DFT-PBEsol gives InGaN2 (space group I-42d) an average volume per atom of 13.3 Å^3/atom.
PET-OMAD-S (machine-learned potential) gives CdHgS2 (space group P3m1) an average volume per atom of 25.0 Å^3/atom.
WC gives InAlN2 (space group P3m1) an average volume per atom of 13.0 Å^3/atom.
DFT-PBEsol gives MgPdBi (space group F-43m) an average volume per atom of 22.2 Å^3/atom.